DFT results

Q: What does rev-vdW-DF2 give for RuCl(CO)* on Al-terminated RuAl(100)?
A: The shortest bond from adsorbate Ru to surface Al is 2.51 Å, the shortest bond from adsorbate Ru to surface Ru is 3.06 Å, the shortest bond from adsorbate C to surface Al is 2.40 Å, the shortest bond from adsorbate Cl to surface Al is 2.35 Å, the Ru-C bond length within the adsorbate is 1.84 Å and the C-O bond length within the adsorbate is 1.18 Å.